Formula; System; Method; Remark; Intrinsic coercive field from the path's steepest slope (forward) [MV/cm]; Intrinsic coercive field from the path's steepest slope (backward) [MV/cm]
polar o-ZrO₂ with 6.25% of the cations replaced by La, placed by filling adjacent cation planes normal to its b axis in turn, and 1.56% of the O sites vacant for compensation; polar–spacer layer exchange pathway, uniform ferroelectric switching in a Zr₃₀La₂O₆₃ supercell at zero stress; r2SCAN; "the same calculation in r2SCAN+rVV10 missed its lab check; real films switch at far lower fields"; 10.1; 7.9
polar Pca2₁ Hf₀.₅Zr₀.₅O₂ containing Sc on 6.25% of cation sites together with compensating O-site vacancies on 1.56% of O sites; -2% biaxially strained (111) film, disorder represented by a single Hf₁₅Zr₁₅Sc₂O₆₃ SQS, concerted polarization flip via Pbcm as the oxygens pass between cations from one side of their plane to the other; LDA; "the same calculation in r2SCAN+rVV10 missed its lab check; real films switch at far lower fields"; 18.4; 18.6
C-substituted Pca2₁ ZrO₂, 6.25% of cation sites; zero external stress, single Zr₃₀C₂O₆₄ SQS cell, concerted ferroelectric switching by O migration across the cation layers via Pbcm; r2SCAN; "the same calculation in r2SCAN+rVV10 missed its lab check; real films switch at far lower fields"; 50.5; 33.6
polar orthorhombic (Pca21) HfO2 with Al on 6.25% of the cation sites and compensating vacancies on 1.56% of the O sites; (111) film at 0% biaxial strain, one quasi-random Hf30Al2O63 cell, uniform polarization reversal with the polar and spacer layers swapping roles; r2SCAN+rVV10; "this method missed its lab check; another path to the same state is lower; real films switch at far lower fields"; 11.8; 9.7
Ce-substituted Pca2₁ HfO₂, 37.5% of cation sites; zero external stress, single Hf₂₀Ce₁₂O₆₄ SQS cell, concerted ferroelectric switching by O migration across the cation layers via Pbcm; r2SCAN+rVV10; "this method missed its lab check; the polar phase is strongly distorted; real films switch at far lower fields"; 12.6; 13.2
wurtzite Al0.75Sc0.25N with Lu on 2.08% of the cation sites; stress-free, one quasi-random Al35Sc12LuN48 cell, uniform polarization reversal through the layered hexagonal structure; PBEsol; "the same calculation in r2SCAN+rVV10 missed its lab check; real films switch at far lower fields"; 13.3; 12.7
wurtzite-type GaN with yttrium substituted on 33.3% of the cation sites; (0001) epitaxial film, biaxial strain of +3%, alloy modelled by one Ga₃₂Y₁₆N₄₈ SQS, spatially uniform P reversal passing through hexagonal BN-like layers; r2SCAN+rVV10; "this method missed its lab check; real films switch at far lower fields"; 21.2; 21.3
cation-codoped polar orthorhombic ZrO₂ containing La (12.5% of cation sites) and Ta (12.5% of cation sites); mechanically free, single SQS configuration Zr₂₄La₄Ta₄O₆₄, uniform polarization flip, spacer layers turn polar and polar layers turn into spacers; r2SCAN+rVV10; "this method missed its lab check; the polar phase is strongly distorted; real films switch at far lower fields"; 3.8; 6.0
polar Pca2₁ HfO₂ containing Mg on 3.12% of cation sites together with compensating O-site vacancies on 1.56% of O sites; +1% biaxially strained (001) film, disorder represented by a single Hf₃₁MgO₆₃ SQS, concerted polarization flip via Pbcm as the oxygens pass between cations from one side of their plane to the other; r2SCAN+rVV10; "this method missed its lab check; real films switch at far lower fields"; 17.2; 17.2
polar orthorhombic (Pca21) ZrO2 with Y on 12.5% of the cation sites and Mo on 6.25% of the cation sites; stress-free, one quasi-random Zr26Y4Mo2O64 cell, uniform polarization reversal with oxygen crossing the cation planes, through Pbcm; r2SCAN+rVV10; "this method missed its lab check; real films switch at far lower fields"; 15.4; 15.6
cation-codoped polar orthorhombic HfO₂ containing Ca (6.25% of cation sites) and Mo (6.25% of cation sites); zero external stress, single Hf₂₈Ca₂Mo₂O₆₄ SQS cell, concerted ferroelectric switching by O migration across the cation layers via Pbcm; LDA; "the same calculation in r2SCAN+rVV10 missed its lab check; real films switch at far lower fields"; 18.2; 18.0
polar Pca2₁ ZrO₂ containing Y on 6.25% of cation sites together with compensating O-site vacancies on 1.56% of O sites; zero external stress, single Zr₃₀Y₂O₆₃ SQS cell, concerted ferroelectric switching by O migration across the cation layers via Pbcm; LDA; "the same calculation in r2SCAN+rVV10 missed its lab check; real films switch at far lower fields"; 16.0; 14.8